Computed values

crystal  case  theory  remark  energy offset of the reversed-polarization state from the starting state, without dopant migration [meV per formula unit]  ferroelectric polarization Ps along c, half of the total reversal 2P_s [μC/cm2]
polar orthorhombic (Pca21) HfO2 with Ce on 6.25% of the cation sites  (001) film at +1% biaxial strain, one quasi-random Hf30Ce2O64 cell, uniform polarization reversal through the tetragonal structure  PBEsol  not checked against measurements; the tetragonal structure is distorted  2.8  48.5
polar orthorhombic (Pca21) ZrO2 with La on 6.25% of the cation sites and Ta on 6.25% of the cation sites  (001) film at +2% biaxial strain, one quasi-random Zr28La2Ta2O64 cell, uniform polarization reversal through the tetragonal structure  LDA  not checked against measurements; the tetragonal structure is distorted  -6.4  47.4